Computed values

## oxidative attack of aqueous HO2⁻ on the Ge–Si bond of the Ge(SiH3)(OH)2–SiH3 cluster model of SiGe, 1 further explicit water, etchant at 1 mol/L, multistep oxidation
ωB97M-V/SMD//B3LYP-D4 results
remark: this method missed its lab check; no saddle was found, so a constrained structure stands in for it; with so few waters the separated reactants lie too high, so the etchant seems too reactive
electronic energy of the second transition state (Ge–Si bond breaking) with respect to the isolated reactants: -62.1 kJ mol⁻¹

## aqueous oxidation of the Si-H bond of Si(SiH3)(NH2)(OH)-H (a cluster model of silicon with nitrogen) by HO2⁻, 3 more waters included explicitly, 1 mol dm⁻³ etchant, oxidation proceeds stepwise
ωB97M-V/SMD//B3LYP-D4 results
remark: this method missed its lab check; probably too high, as this functional overestimates saddles with a long O-O bond
electronic energy of the second transition state relative to the separated reactants (H-O forms, Si-H breaks, O-O breaks and H transfer): -10.7 kJ/mol